Simulation summary

Mg2Ti3O2N3 [I4/mmm], (001) surface / r2SCAN / workfunction: 1.63 eV
ilmenite nickel titanium trioxide / r2SCAN, with faces that a learned potential relaxed and DFT didn't / formation energy of a 5 nm nanoparticle from MLIP-relaxed slabs (no DFT relaxation): -2.363 eV/atom
orthorhombic AlGaSe3 [Cmc21, orthorhombic] / HSE06 / computed bandgap energy: 2.61 eV
rhombohedral Bi3AsTe6 [R3m, rhombohedral] / HSE06+D3 / E_f: -0.18 eV/atom
orthorhombic Ra3SiO [Pnma, orthorhombic] / HSE06 / computed bandgap energy: 0.74 eV
AgNb3F18 [R-3], (0001) surface / r2SCAN+rVV10 / ionization potential (semilocal DFT): 10.04 eV / depth of the conduction band minimum below the vacuum level in semilocal DFT: 8.62 eV
Rb3Ba70(BO3)24P23 [P-3m1] / r2SCAN / magnetic moment: 0.00 μB/atom
monoclinic Ac2SiO5 [P21/c, monoclinic] / PBE0 / E_f: -3.46 eV/atom
cubic ordered LiBr0.25Cl0.75 [Pm-3m, cubic] / r2SCAN / magnetic moment: 0.00 μB/atom
orthorhombic SnZr3 [Cmcm, orthorhombic] / r2SCAN / E_f: -0.38 eV/atom
Sr7In [Pnma] / r2SCAN / modulus of rigidity (G): 8 GPa / Young's modulus of elasticity: 20 GPa
Zr3H5 [C2/m], (001) surface, another cut / r2SCAN / workfunction: 3.91 eV
alpha-Zn2V2O7 [C2/c] / r2SCAN / density ρ: 3.95 g cm⁻³ / energy above the convex hull of competing phases: -20 meV atom⁻¹ / E_coh: 5.17 eV/atom
cubic HgNi [Pm-3m, cubic] / r2SCAN / density ρ: 14.30 g cm⁻³ / E_coh: 2.33 eV/atom / DOS(EF): 0.578 per eV per atom; vs experiment: HgNi (AuCu (L1_0) type, P4/mmm): density = 15.4 g/cm³ (X-ray density, X-ray diffraction)
hexagonal Y3LaSe4 [P63/mmc, hexagonal] / HSE06 / computed bandgap energy: 0.00 eV
rhombohedral Al5Ni2Se2(0001) [R-3m, rhombohedral], spin polarization neglected / r2SCAN / surface energy per unit area: 0.03 J m-2